{"compound": "tetragonal LaPd2Sb2", "space_group": "P4/nmm, no. 129", "system": "neutral missing antimony atom, at the Sb-rich extreme", "method": "r2SCAN", "defect formation enthalpy ΔH_f [eV]": 1.07}
{"compound": "LaPdSb2", "space_group": "P4/nmm", "system": "neutral La vacancy, La-rich", "method": "r2SCAN+rVV10", "defect formation enthalpy ΔH_f [eV]": 4.62}
{"compound": "monoclinic CaPtSi", "space_group": "P2_1/c, no. 14", "system": "neutral missing calcium atom, at the Ca-rich extreme", "method": "r2SCAN", "defect formation enthalpy ΔH_f [eV]": 2.89}
{"compound": "orthorhombic NbMoN2", "space_group": "Pmmn, no. 59", "system": "neutral missing nitrogen atom, at the N-rich extreme", "method": "r2SCAN", "defect formation enthalpy ΔH_f [eV]": 0.25}
{"compound": "LaPdSn", "space_group": "P-62m", "system": "neutral Sn vacancy, Sn-rich", "method": "r2SCAN", "defect formation enthalpy ΔH_f [eV]": 2.24}
{"compound": "aragonite-type LaBO3", "system": "neutral missing oxygen atom, at the O-rich extreme", "method": "r2SCAN", "defect formation enthalpy ΔH_f [eV]": 6.38}
{"compound": "NdNiO3", "space_group": "Pnma", "system": "neutral O vacancy, O-rich", "method": "r2SCAN", "defect formation enthalpy ΔH_f [eV]": 2.63}
{"compound": "orthorhombic Mg2AgGa3", "space_group": "Cmcm, no. 63", "system": "neutral missing gallium atom, at the Ga-rich extreme", "method": "r2SCAN", "defect formation enthalpy ΔH_f [eV]": -0.08}